titanium disilicide (#70), randomly placed Ti atoms on Si sites, c = 11.9/100 per lattice site, or 18% relative to Si sites only / DFT (PBEsol) (remark: a cell changed shape, which a film might not allow) / mass per unit volume 4.29 g/cm³ / volumetric strain with respect to the ideal crystal with an equal number of sites (error bar of at least 0.5 percentage points) 4.0 %
monoclinic P21/c Hf0.5Zr0.5O2 with 6.25% cation-site Er doping and 1.56% of O sites vacant for charge compensation, on a (111) polar-phase template at 0% epitaxial strain, in its own energetically favored orientation, one Hf15Zr15Er2O63 quasirandom configuration / r2SCAN+rVV10 (remark: the monoclinic phase is strongly distorted) / mass per unit volume 7.905 g/cm³ / effective polar-mode frequency 274 cm⁻¹